First-principles data

Na2SrGeI6 (R3) by PBEsol+D3 -> heat of formation -1.52 eV/atom
Rb3LaI6 (C2/m) by r2SCAN -> heat of formation -1.88 eV/atom
MoFeIr2 (I-4m2) by HSE06 -> heat of formation 0.26 eV/atom
CsNa2ScCl6 (R3) by LDA -> heat of formation -2.15 eV/atom